## cubic YPb3 (space group Pm-3m)
r2SCAN+SOC results
bulk elastic modulus: 54 GPa

## hexagonal CoCu (space group P63/mmc)
EAM (force field) results
bulk elastic modulus: 150 GPa

## tetragonal CuSnO2 (space group P4mm)
rev-vdW-DF2 results
bulk elastic modulus: 36 GPa

## monoclinic Ba2TiRuO6 (space group C2/m)
MACE-MPA-0 (machine-learned potential) results
bulk elastic modulus: 138 GPa